DFT results

[r2SCAN+U] RaCe2Mn2O7 in I4/mmm: net spin moment = 0.8 μB per atom